- SiO2(101) (α-cristobalite, single SiOH: 4.9 nm⁻²), O atom (in Cl3MoO; bonded to Mo) of the adsorbed product of the step O-H* + MoOCl4 → O-MoOCl3* + HCl, surface concentration Γ = 0.61 nm⁻²: r2SCAN on r2SCAN+rVV10 geometries (remark: the product may have lower forms) Bader atomic charge q(O) in the electronic ground state -0.65 e